First-principles data

ordered Cd0.5Zn0.5O in P63mc was studied in GGA-PBE, where its enthalpy of formation equals -1.2 eV per atom.